We ran DFT-r2SCAN on TbCd3 (P63/mmc) and found that its plasma frequency along the a axis is 4.2 eV and its ħω_p,c is 4.6 eV.
We ran DFT-PBEsol on Co<sub>7</sub>Pt (Fm-3m, no. 225) and found that its majority-spin plasma energy is 4.5 eV, its N(E<sub>F</sub>) for majority spin is 0.15 per eV per atom, its λ (majority spin) is 0.084, its spin-resolved λ<sub>tr</sub> for the majority channel is 0.083, its minority-spin plasma energy is 4.2 eV and its minority-spin density of states at the Fermi level is 1.21 per eV per atom.
We ran PBEsol with spin–orbit coupling on NiAs-type IrSb and found that its plasma frequency ω<sub>p</sub> is 6.2 eV, its rms Fermi velocity is 0.75 ×10⁶ m/s, its sum of the spin-up and spin-down DOS at the Fermi energy is 0.50 per eV per atom, its λ is 0.95, its transport electron-phonon coupling constant is 0.95 and its median phonon energy weighted by α_tr²F(ω)/ω is 6.8 meV.
When Co<sub>3</sub>Ru (P-6m2, no. 187) is calculated with DFT-PBEsol, the ħω_p for each spin channel is 3.7 eV, the Fermi-level DOS for each spin direction is 0.45 per eV per atom, the electron-phonon coupling strength for carriers of either spin is 0.40 and the transport electron-phonon coupling constant for each spin channel is 0.43.
We ran DFT-r2SCAN on NbZn<sub>2</sub> Laves phase and found that its plasma frequency ω<sub>p</sub> is 2.5 eV, its rms Fermi velocity is 0.36 ×10⁶ m/s, its sum of the spin-up and spin-down DOS at the Fermi energy is 0.26 per eV per atom, its λ is 0.20, its transport electron-phonon coupling constant is 0.20 and its median phonon energy weighted by α_tr²F(ω)/ω is 21 meV.
When MgPdSn (F-43m) is calculated with PBEsol with spin–orbit coupling, the plasma frequency ω<sub>p</sub> is 7.4 eV, the rms Fermi velocity is 1.00 ×10⁶ m/s, the sum of the spin-up and spin-down DOS at the Fermi energy is 0.43 per eV per atom, the λ is 0.32, the transport electron-phonon coupling constant is 0.31 and the median phonon energy weighted by α_tr²F(ω)/ω is 14 meV.
We ran PBEsol with spin–orbit coupling on Zr<sub>5</sub>Sb<sub>3</sub>As (P6<sub>3</sub>/mcm, no. 193) and found that its plasma frequency ω<sub>p</sub> is 3.0 eV, its rms Fermi velocity is 0.33 ×10⁶ m/s, its sum of the spin-up and spin-down DOS at the Fermi energy is 0.65 per eV per atom, its λ is 0.56, its transport electron-phonon coupling constant is 0.56 and its median phonon energy weighted by α_tr²F(ω)/ω is 16 meV.
When YZn<sub>5</sub> (P6/mmm, no. 191) is calculated with DFT-r2SCAN, the plasma frequency along the a axis is 5.1 eV and the ħω_p,c is 5.8 eV.
We ran DFT-r2SCAN on Pd<sub>3</sub>Te<sub>2</sub> (R32, no. 155) and found that its plasma frequency along the a axis is 3.7 eV and its ħω_p,c is 3.8 eV.
We ran PBEsol with spin–orbit coupling on TiNb3Ir4 (P4/mmm) and found that its plasma frequency along the a axis is 6.3 eV and its ħω_p,c is 4.5 eV.
When Ti<sub>6</sub>CN<sub>2</sub> (P4<sub>2</sub>/mnm, no. 136) is calculated with DFT-r2SCAN, the plasma frequency ω<sub>p</sub> is 3.4 eV, the rms Fermi velocity is 0.33 ×10⁶ m/s, the electron–phonon coupling-weighted log-average phonon energy ħω_log is 33 meV, the root-mean-square phonon energy ħω_2 weighted by electron–phonon coupling is 41 meV, the electron-phonon coupling constant λ times mean square phonon energy is 540 meV² and the phonon energy at 50% of the integrated e-ph coupling strength λ is 31 meV.
When LaBiS (P4/nmm, no. 129) is calculated with PBEsol with spin–orbit coupling, the plasma frequency along the a axis is 5.0 eV and the ħω_p,c is 1.2 eV.
We ran DFT-PBEsol on Mn<sub>3</sub>Co<sub>4</sub>As (I4/mmm, no. 139) and found that its majority-spin plasma energy is 2.8 eV, its N(E<sub>F</sub>) for majority spin is 0.43 per eV per atom, its λ (majority spin) is 0.19 and its spin-resolved λ<sub>tr</sub> for the majority channel is 0.20.
We ran DFT-r2SCAN on Y8C3OSe4 (R-3m) and found that its plasma frequency along the a axis is 3.6 eV and its ħω_p,c is 2.9 eV.
We ran DFT-r2SCAN on PdAg2 (C2/m) and found that its plasma frequency ω<sub>p</sub> is 6.7 eV, its rms Fermi velocity is 1.00 ×10⁶ m/s, its sum of the spin-up and spin-down DOS at the Fermi energy is 0.28 per eV per atom, its λ is 0.09, its transport electron-phonon coupling constant is 0.08 and its median phonon energy weighted by α_tr²F(ω)/ω is 15 meV.
When CaSn (Cmcm) is calculated with DFT-r2SCAN, the plasma frequency ω<sub>p</sub> is 2.9 eV, the rms Fermi velocity is 0.50 ×10⁶ m/s, the sum of the spin-up and spin-down DOS at the Fermi energy is 0.39 per eV per atom, the λ is 0.29, the transport electron-phonon coupling constant is 0.28 and the median phonon energy weighted by α_tr²F(ω)/ω is 15 meV.
When FePd<sub>8</sub> (I4/mmm, no. 139) is calculated with DFT-PBEsol, the majority-spin plasma energy is 4.6 eV, the N(E<sub>F</sub>) for majority spin is 0.40 per eV per atom, the λ (majority spin) is 0.14, the spin-resolved λ<sub>tr</sub> for the majority channel is 0.15, the minority-spin plasma energy is 3.5 eV and the minority-spin density of states at the Fermi level is 0.75 per eV per atom.
When SrMg2Ag (Cmcm) is calculated with DFT-r2SCAN, the plasma frequency ω<sub>p</sub> is 4.5 eV, the rms Fermi velocity is 0.62 ×10⁶ m/s, the sum of the spin-up and spin-down DOS at the Fermi energy is 0.55 per eV per atom, the λ is 0.29, the transport electron-phonon coupling constant is 0.28 and the median phonon energy weighted by α_tr²F(ω)/ω is 14 meV.
We ran DFT-PBEsol on L10 MnIr (P4/mmm) and found that its ħω_p for each spin channel is 3.7 eV, its Fermi-level DOS for each spin direction is 0.19 per eV per atom, its electron-phonon coupling strength for carriers of either spin is 0.23 and its transport electron-phonon coupling constant for each spin channel is 0.23.
We ran DFT-r2SCAN on Mg<sub>3</sub>PtAu<sub>2</sub> (P4/mmm, no. 123) and found that its plasma frequency ω<sub>p</sub> is 7.7 eV, its rms Fermi velocity is 1.16 ×10⁶ m/s, its electron–phonon coupling-weighted log-average phonon energy ħω_log is 8.2 meV, its root-mean-square phonon energy ħω_2 weighted by electron–phonon coupling is 14 meV, its electron-phonon coupling constant λ times mean square phonon energy is 67 meV² and its phonon energy at 50% of the integrated e-ph coupling strength λ is 7.5 meV.
When Pt<sub>3</sub>Te<sub>2</sub> (R32, no. 155) is calculated with PBEsol with spin–orbit coupling, the plasma frequency ω<sub>p</sub> is 3.5 eV, the rms Fermi velocity is 0.54 ×10⁶ m/s, the electron–phonon coupling-weighted log-average phonon energy ħω_log is 11 meV, the root-mean-square phonon energy ħω_2 weighted by electron–phonon coupling is 14 meV, the electron-phonon coupling constant λ times mean square phonon energy is 46 meV² and the phonon energy at 50% of the integrated e-ph coupling strength λ is 11 meV.
When Sc<sub>3</sub>As<sub>2</sub>Se (Immm, no. 71) is calculated with DFT-r2SCAN, the plasma frequency ω<sub>p</sub> is 4.1 eV, the rms Fermi velocity is 0.66 ×10⁶ m/s, the electron–phonon coupling-weighted log-average phonon energy ħω_log is 23 meV, the root-mean-square phonon energy ħω_2 weighted by electron–phonon coupling is 25 meV, the electron-phonon coupling constant λ times mean square phonon energy is 130 meV² and the phonon energy at 50% of the integrated e-ph coupling strength λ is 26 meV.
When SrNi<sub>2</sub>P<sub>4</sub> (Fddd, no. 70) is calculated with DFT-r2SCAN, the plasma frequency along the a axis is 2.8 eV, the plasma frequency along the b axis is 3.4 eV and the ħω_p,c is 2.5 eV.
We ran DFT-r2SCAN on BaPt<sub>2</sub>Ga<sub>4</sub> (Immm, no. 71) and found that its plasma frequency along the a axis is 6.5 eV, its plasma frequency along the b axis is 4.6 eV and its ħω_p,c is 4.0 eV.